DFT results

Calculations on ScCaSe2 in P4/mmm with SG4 yield a formation energy of -1.7 eV/atom.

Calculations on ScPtPdIn in F-43m with DFT (LDA) yield a formation energy of -0.9 eV/atom.

With rVV10, we obtain for TiHf2Se6 in P-3m1 a formation energy of -1.2 eV/atom.

Calculations on PdCuSr2Ba2O4Se2 in I-4m2 with DFT-r2SCAN yield a formation energy of -2.0 eV/atom.

With DFT-r2SCAN, we obtain for InB3N4 in P-4m2 a formation energy of -0.6 eV/atom.

Calculations on Co2ZrLaGe2 in P-3m1 with DFT-PBEsol yield a formation energy of -0.7 eV/atom.

With DFT-r2SCAN, we obtain for BiSnIn2Ni in P3m1 a formation energy of 0.0 eV/atom.

With SevenNet-0 (machine-learned potential), we obtain for Ti2CAs in R-3m (remark: doubtful: it relaxed to a cell whose proportions differ from the given one's by over 8%) a formation energy of -1.0 eV/atom.

Calculations on Al3PtTi2 in P3m1 with DFT-HSE06 yield a formation energy of -0.4 eV/atom.

Calculations on Mg2Ca6N in Fm-3m with DFT-HSE06 (remark: doubtful: it includes the strain energy of another functional's geometry) yield a formation energy of -0.3 eV/atom.

With SCAN+rVV10, we obtain for InScSb2Te6 in R3m a formation energy of -0.4 eV/atom.

Calculations on Ta2WSiC4 in P3m1 with MACE-MPA-0 (machine-learned potential) yield a formation energy of 0.1 eV/atom.